Simulation summary

r²SCAN+rVV10 run on NiCu2 [P-3m1], (10-10) surface, 10.8 Å film finished: surface energy per unit area = 2.42 J/m2